Simulation summary

Task: estimate the r²SCAN+rVV10 result for the reaction Si-O + NH3 → Si-NH2 + H-O of one molecule with one Si-O bond in amorphous La2Si2O7 (at one 1.61 Å bond picked as typical, with the attacked Si bonded to 4 O, and the leaving O to 1 Si and 2 La at angles of 95° and 139° to the bond, in the product) (remark: a learned potential made the glass; other bonds change too; the attacked bond doesn't fully break).
Answer: Bader charge of the attacked Si 3.20 e, Bader charge of the leaving O -1.44 e, Bader charge of the molecule's N -1.56 e and Bader charge of the transferred H 0.63 e

Task: estimate the DFT-PBEsol result for randomly distributed substitutional Cu on W sites in tungsten carbide (WC) [P-6m2] (11.8 defects per 100 lattice sites, i.e. 24% of the W sublattice).
Answer: root-mean-square displacement of the atoms from their lattice sites 0.09 Å and largest principal strain against the perfect crystal at equal volume (in any cell, uncertain by up to 2 points) 1.3 %

Q: What does RPBE on r²SCAN geometries give for vacancy-mediated Zr diffusion in hafnium nitride (HfN) [Fm-3m] (substitutional on the Hf site, paired with a Hf vacancy, chemical potentials limited by the elemental phases or spontaneous vacancy formation, competing compounds neglected) (remark: the same calculation in r2SCAN missed its lab check; diffusion in real samples may be far faster)?
A: The activation energy of diffusion with equilibrium vacancies (Hf-rich) is 5.20 eV and the activation energy of diffusion with equilibrium vacancies (N-rich) is 4.44 eV.

Task: estimate the HSE06 on r²SCAN geometries result for an O atom (bonded to 1 In, 2 Ga and 1 Zn; 3.23 Å from the defect) at an O vacancy holding one H (charge -1; as H on metal; the missing O was bonded to 2 Ga and 2 Zn; nearest metals Ga at 1.6 Å, Zn at 1.7 Å, Zn at 2.0 Å, Ga at 2.5 Å and Zn at 3.4 Å) in a-InGaZnO4 (cooling rate 3 K/ps) (remark: such values missed their lab check; a learned potential made the glass; it may ionize in a larger cell; metals trap two of the electrons, and in HSE06 such forms are almost never as stable as charge +1).
Answer: quadrupole coupling C_Q of ¹⁷O -3.37 MHz

Q: What does DFT-r2SCAN give for an extra In atom in amorphous Zn2SiO4 (charge +1, mean over cells' lowest sites) (remark: this method missed its lab check; a learned potential made the glass)?
A: The distance from In to its nearest atom is 2.19 Å.

Task: estimate the r²SCAN+rVV10 result for an O vacancy with added 2 F near the interface of amorphous Al2O3 on SnO(001) (2.7 Å from interface 1 on the SnO side) (remark: one site in one model; its depth differs with its charge; not checked against measurements).
Answer: binding energy (positive if bound) relative to 2 free F atoms (charge 0 before and after) 10.82 eV

Task: estimate the RPBE-D3(0) on r²SCAN+rVV10 geometries result for one N2 molecule on free-standing single-layer 1H-MoS2 with two S atoms removed, one from each face, from the closest possible pair of sites (remark: r2SCAN+rVV10 missed its lab check on the few such cases measured; the molecule can also react with the sheet).
Answer: adsorption energy (in its physisorption well, negative if bound) -0.154 eV

Task: estimate the DD-PBE0 on HSE06 geometries result for an Os-on-Si substitution in 4H-SiC (4H polytype, charge +1, spin 1/2, on the quasi-cubic site of Si, about Cs symmetry, nucleus: C with 3 Si at 1.90 Å and 1 Os at 1.97 Å, 1.97 Å from the atom with the most spin).
Answer: isotropic ¹³C hyperfine coupling a -8.82 MHz, axial ¹³C hyperfine coupling b (A∥ = a + 2b) 3.46 MHz and net spin on the atom (in its Voronoi cell) 0.028 electrons

Q: What does harmonic transition-state theory on rev-vdW-DF2 give for the reaction Cu(dmap)2* + H* → Cu(dmap)* + Hdmap* on Al-terminated θ-CuAl2(001) (Hdmap: 1-dimethylamino-2-propanol, dmap: 1-dimethylamino-2-propoxide) (remark: this method missed its lab check on barriers; a bond is so stretched that an adsorbate may be little more than its pieces)?
A: The log10 of the forward rate constant in s⁻¹ (200 °C, per site at unit coverages) is -0.3.

Task: estimate the DFT-HSE06 result for interstitial Ar in MgAl2O4 spinel [Fd-3m] (remark: not converged with the cell's size; a lower state may be missing; the carriers may be the host's own; a charge may not be stable; this method missed its lab check on levels).
Answer: zero phonon line (electron capture at charge +1) 4.44 eV, relaxation energy (electron capture at charge +1) 2.12 eV, mean phonon energy (electron capture at charge +1) 84 meV, lower bound on the Huang Rhys factor (electron capture at charge +1) 25.4, classical barrier to nonradiative capture (electron capture at charge +1) 0.63 eV and emission peak if radiative (electron capture at charge +1) 2.31 eV

Q: What does optB88-vdW//rev-vdW-DF2 give for the surface step CH2CCH(CH2)O* + O* → CH2CH(O)CCH* + OH* on the (100) face of iridium (remark: not checked against measurements)?
A: The reaction energy (each species adsorbed separately) is -0.29 eV.

Task: estimate the LAK on r²SCAN geometries result for a Zn atom (bonded to 4 O; 3.66 Å from the defect) at interstitial H (charge -1; as H on metal; nearest metals Zn at 1.6 Å, Zn at 1.7 Å, Zn at 2.8 Å, Zn at 3.1 Å and Zn at 3.2 Å) in amorphous indium zinc oxide with an atomic In:Zn ratio of 1:3 (remark: such values missed their lab check; a learned potential made the glass; usually not the lowest form at this charge; includes a lasting rearrangement of the glass).
Answer: quadrupole coupling C_Q of ⁶⁷Zn 19.5 MHz

Task: estimate the HSE06 ΔSCF on r²SCAN+rVV10 geometries result for an F atom (in F5Ta; bonded to Ta; F-Ta 1.87 Å; one of 3 alike) of reacted TaF5 (turned into ClF5Ta (with Cl from the slab, on Si)) on Si(100)-(2×1):Cl with Cl–Si–Si–Cl dimers (0.85 nm⁻² coverage) (remark: its lab check passed, but had no case like this; other products may be lower).
Answer: core-level F 1s binding energy (from the vacuum level of the adsorbate-free surface, calibrated to one measured line) 690.71 eV

Q: What does r²SCAN+rVV10 give for the reaction H2O(g) → OH* + H* (dissociative adsorption; OH goes to the Ga atom and H to the As atom) at the two atoms of one dimer (bare Ga and bare As) on bare GaAs(001)c(4×4)α slab (dimer located midway along its block, lateral cell area 1.28 nm²) (remark: this method missed its lab check on barriers)?
A: The activation barrier (from the adsorbed state) is 1.35 eV, the transition-state energy (relative to the separated reactants) is 0.62 eV and the reverse barrier is 0.95 eV.

Q: What does RPBE//r²SCAN+rVV10 give for the reaction B(CH3)3(g) → B(CH3)2* + CH3* (dissociative adsorption) at two bonded surface atoms (bare C and bare C) on otherwise hydrogen-terminated diamond(110) (periodic surface cell, 1.07 nm²) (remark: not checked against measurements)?
A: The adsorption energy before reaction (negative if bound) is 0.28 eV and the reaction energy (from the separated reactants to the product) is 0.92 eV.

Task: estimate the PBEsol on HSE06 geometries result for a pair made of an Al-on-Y substitution and a Zr-on-Y substitution in cubic Y2O3 (charge 0, spin 1/2, on the Y site with 6 O at a mean 2.28 Å and the Y site with 6 O at a mean 2.28 Å, about C1 symmetry, nucleus: Zr with 6 O at 2.01 to 2.23 Å, part of the defect, 6.01 Å from the atom with the most spin) (remark: hardly checked against measurements for such a metal; the isotropic part lacks core polarization).
Answer: axial ⁹¹Zr hyperfine coupling b (A∥ = a + 2b) -0.03 MHz

Task: estimate the HSE06-D3(BJ)//r²SCAN+rVV10 result for the reaction Sn(CF3COO)3* + CF3COOH(g) → Sn(CF3COO)4* + H* (on O) at a top Sn atom (originally bonded to 5 O) on bare rutile SnO2(110) (1.29 nm² cell) (remark: not checked against measurements; a state may be metastable; crowded by its periodic images; sensitive to the slab's thickness).
Answer: reaction energy of the ligand's uptake -0.40 eV

Task: estimate the harmonic transition-state theory on rev-vdW-DF2 result for the elementary step CH3CH2OH* → CH2CH2OH* + H* on PF3-covered Rh(111) with 3.0 preadsorbed PF3 per nm² (cell cross-section 1.01 nm^2) (remark: this method missed its lab check on clean surfaces' barriers; any barrier to entering the layer is left out).
Answer: log10 of the reaction probability per collision from the gas (300 °C, if the layer doesn't block it) -1.8

Q: What does PBE0-D3(BJ)/SMD//B3LYP-D4 give for the scission of the Si-N bond of Si(NH2)F2-N(SiH3)2 (a Si3N4 model cluster) by H2PO4⁻ in aqueous solution (associative attack at 1 molar etchant, with 3 more water molecules included explicitly) (remark: this method missed its lab check; in ωB97M-V/SMD it lies below a neighboring minimum, so is no barrier from that side)?
A: The Gibbs energy of the fourth transition state relative to the separated reactants (H transfer, 25 °C) is -34.7 kJ/mol.

Q: What does r²SCAN+rVV10 give for Pb-doped SrTiO3 perovskite (1 Pb replacing Sr per 8 f.u.) (fully relaxed) (remark: not checked against measurements)?
A: The energy relative to 0.875 perovskite SrTiO3 + 0.125 perovskite PbTiO3 is 9.4 meV per formula unit.

Task: estimate the optB86b-vdW on r²SCAN geometries result for vacancy-mediated Sn diffusion in molybdenum phosphide (MoP) [P-6m2] (substitutional on the Mo site, paired with a Mo vacancy, chemical potentials limited by the elemental phases or spontaneous vacancy formation, competing compounds neglected) (remark: the same calculation in r2SCAN missed its lab check; a structure wasn't relaxed in its final electronic state; an upper bound; diffusion in real samples may be far faster).
Answer: activation energy of diffusion with equilibrium vacancies (Mo-rich) 5.46 eV and activation energy of diffusion with equilibrium vacancies (P-rich) 4.09 eV

Task: estimate the PBEsol + Kubo-Greenwood result for randomly distributed substitutional Nb on Ru sites in Ru [P6_3/mmc] (12.0 defects per 100 lattice sites, static lattice, directionally averaged).
Answer: residual resistivity 34.2 μΩ cm and residual resistivity per defect concentration 2.9 μΩ cm per % of sites

Task: estimate the RPBE//rev-vdW-DF2 result for the reaction N2* → 2 N* on Mo/Si-terminated tetragonal MoSi2(110).
Answer: activation barrier from the adsorbed reactant 1.54 eV and energy of the transition state relative to the gas-phase reactant 0.98 eV

Q: What does DD-PBE0 on HSE06 geometries give for a pair made of a F-on-O substitution and a S-on-O substitution in monoclinic HfO2 (charge 0, spin 1/2, on the O site with 3 Hf at a mean 2.08 Å and the O site with 3 Hf at a mean 2.08 Å, about C1 symmetry, nucleus: Hf with 7 O at 2.04 to 2.27 Å, 5.61 Å from the atom with the most spin) (remark: this charge is never the stable one)?
A: The net spin on the atom (in its Voronoi cell) is 0.005 electrons.

Q: What does transition-state theory on HSE06-D3(BJ)//r²SCAN+rVV10 give for the reaction O-W(NtBu)2(NMe2)* + H2O → O-W(NtBu)(NHtBu)(NMe2)(OH)* (addition across a double bond; following O-H* + W(NtBu)2(NMe2)2 → O-W(NtBu)2(NMe2)* + HNMe2; the grafted W is bonded to one O of the surface) on (101) surface of α-cristobalite SiO2 with 4.9 Q³ silanols per nm² (slab area 1.63 nm² per cell) (remark: not checked against measurements)?
A: The log10 of the rate of crossing the barrier in s⁻¹ (from the gas at 1 Torr, per free site, 100 °C) is 3.1, the log10 of the rate of crossing the barrier in s⁻¹ (from the gas at 1 Torr, per free site, 200 °C) is 2.8, the log10 of the rate of crossing the barrier in s⁻¹ (from the gas at 1 Torr, per free site, 300 °C) is 2.6, the log10 of the rate of crossing the barrier in s⁻¹ (from the gas at 1 Torr, per free site, 400 °C) is 2.5, the log10 of the rate constant of crossing the barrier in s⁻¹ (from the adsorbed state, 100 °C) is 4.8 and the log10 of the rate constant of crossing the barrier in s⁻¹ (from the adsorbed state, 200 °C) is 6.4.

Task: estimate the r²SCAN-D4/SMD//B3LYP-D4 result for Ta-O bond breaking by acid hydrolysis (H3O⁺, aqueous) in the TaO(OH)2-OTaO(OH)2 cluster model of Ta2O5 (microsolvated by 2 additional H2O, c(etchant) = 1 mol/L, bond hydrolysis) (remark: this method missed its lab check; includes the metal's uptake of water; the metal may hold too few waters; forms with a further bridge, which can be much lower, were left out).
Answer: Gibbs energy of the reactant complex relative to the separated reactants (25 °C) -79.9 kJ/mol

Q: What does DFT-HSE06 give for a W interstitial defect in ordered Ga0.25Al0.75P [P-43m] (alloy with an ordered atomic arrangement)?
A: The distance from the W atom to its nearest neighbour, Ga (charge +3) is 2.62 Å, the distance from the W atom to its nearest neighbour, Ga (charge +2) is 2.54 Å, the distance from the W atom to its nearest neighbour, Ga (charge +1) is 2.54 Å and the distance from the W atom to its nearest neighbour, Ga (charge 0) is 2.50 Å.

Q: What does DD-PBE0 on HSE06 geometries give for a pair made of a C-on-Si substitution and a Ge-on-Si substitution in beta-Si3N4 (charge +1, spin 1/2, about C1 symmetry, nucleus: N with 2 Si at 1.73 to 1.74 Å and 1 Ge at 1.82 Å, 2.74 Å from the atom with the most spin)?
A: The isotropic ¹⁴N hyperfine coupling a is 8.44 MHz, the axial ¹⁴N hyperfine coupling b (A∥ = a + 2b) is 4.63 MHz, the quadrupole coupling eQVzz/h of ¹⁴N is -2.29 MHz and the net spin on the atom (in its Voronoi cell) is 0.080 electrons.

Q: What does DFT (LDA) give for the Ruddlesden-Popper phase Sr4Ti3O10 ((001) film clamped to the lattice of LaNiO3, space group Cmce, the ideal Ruddlesden-Popper cell's axes a ≤ b) (remark: the same calculation in r2SCAN+rVV10 missed its lab check; the Ruddlesden-Popper cell can't hold tilts that may lower it; r2SCAN+rVV10 missed a lab check of how strain shifts anatase's soft mode)?
A: The soft-mode frequency along a is 162 cm-1, the soft-mode frequency along b is 162 cm-1, the soft-mode frequency along c is 211 cm-1, the soft-mode share of the ionic permittivity along a is 0.20, the soft-mode share of the ionic permittivity along b is 0.20 and the soft-mode share of the ionic permittivity along c is 0.43.

Task: estimate the RPBE-D3//r²SCAN+rVV10 result for Hf(NMe2)4 adsorbed on bare Ge(111), with adatoms and rest atoms (2×2) (coverage 0.60 per nm², intact) (remark: the same calculation in r2SCAN+rVV10 missed its lab check).
Answer: adsorption energy (negative if bound) -0.97 eV

Task: estimate the B2GP-PLYP-D3(BJ)//ωB97X-D3(BJ) result for the gas-phase dissociation Te(NEt2)(OH) → Te(OH) + NEt2 (remark: not checked against measurements).
Answer: bond dissociation energy at 0 K 2.00 eV

Task: estimate the HSEsol result for a pair made of an Al-on-Si substitution and a P-on-Si substitution in zircon-type ZrSiO4 (minimum-energy configuration at every charge state) (remark: not checked against measurements).
Answer: lowest principal value of the elastic dipole (positive if it expands the crystal) (charge 0) 3.3 eV, middle principal value of the elastic dipole (positive if it expands the crystal) (charge 0) 3.3 eV and highest principal value of the elastic dipole (positive if it expands the crystal) (charge 0) 6.1 eV